When CsMgMoCl6 (space group P312) is calculated with r²SCAN+U+rVV10, the formation energy is -1.83 eV/atom.

When Ti$_2$O(AsO$_4$)$_2$·H$_2$O (space group C2) is calculated with DFT-r2SCAN, the formation energy is -2.03 eV/atom.